Simulation summary

At the hybrid DFT (HSE06) level, a Te_{O} center in monoclinic ZrO2 (charge +1, spin 1/2, on the O site with 3 Zr at a mean 2.09 Å, about C1 symmetry, nucleus: Te with 2 O at 2.40 to 2.64 Å and 4 Zr at 2.60 to 2.96 Å, part of the defect and with the most spin) (remark: this charge is never the stable one; the isotropic part lacks core polarization; in a test radical the isotropic part was over 25% off the all-electron value) shows a smallest-magnitude eigenvalue of the ¹²⁵Te hyperfine tensor A of 503 MHz, a ¹²⁵Te Ayy (principal hyperfine value intermediate in magnitude) of 529 MHz and a largest-magnitude principal value of the ¹²⁵Te hyperfine tensor of -1585 MHz.